monoclinic GeMoSi3V (Cm, #8)
functional: r²SCAN
mean distance from Si to its 10 nearest neighbours: 2.616 Å
mean distance from Ge to its 10 nearest neighbours: 2.630 Å

Mo3SiGe5 (C2)
functional: r²SCAN
mean distance from Si to its 10 nearest neighbours: 2.693 Å
mean distance from Ge to its 10 nearest neighbours: 2.708 Å